With r2SCAN + T-matrix, we obtain for Er on Si's site in 3C-SiC (space group F-43m) (charge -1) (remark: not checked against measurements; the defect's scattering is probably a little low; a charged defect's resonance can depend on the cell's size) a frequency of the lowest phonon-scattering resonance, sharp or broad, determined from scattering phase shifts of 3.3 THz.